Computed values

[r2SCAN+rVV10] Pu2LiBr6 in P-31m, no. 162: EFG tensor eigenvalue Vzz for Li = 0.00 ×10²¹ V/m², EFG tensor eigenvalue Vzz for Br = -4.02 ×10²¹ V/m², EFG asymmetry (Br) = 0.10, modulus of the bromine nuclear quadrupole coupling e²Qq/h = 30.0 MHz, highest Br NQR frequency = 15.0 MHz
[r2SCAN+U shifted to the HSE06 gap] MgCoSn2V3P6O24 in P1, no. 1: refractive index in the long-wavelength limit = 1.87, clamped-ion dielectric permittivity ε(∞) = 3.51, real part of the complex refractive index at 589 nm = 1.85, Δn (long-wavelength limit) = 0.148, birefringence at 589 nm = 0.354, direct absorption edge (α = 1 μm⁻¹) = 1.75 eV
[r2SCAN+rVV10] SnGe2Se6 in C2/c, no. 15: m*_DOS (electrons) = 0.37 mₑ, effective conduction band density of states (300 K) = 5.7e+18 cm^-3, energy separation to the next conduction band = 0.23 eV, mh* = 1.2 mₑ, hole DOS effective mass = 2.0 mₑ, effective valence band density of states (300 K) = 6.9e+19 cm^-3
[r²SCAN] SnAu2Sc3 in Cmmm, no. 65: formation energy from the elements = -0.7 eV per atom